First-principles data

1. In2GeHfO7 (Cm): PBE formation energy -2.1 eV per atom